- R-niobium pentoxide: rVV10 mean first-shell distance at the Nb site 1.964 Å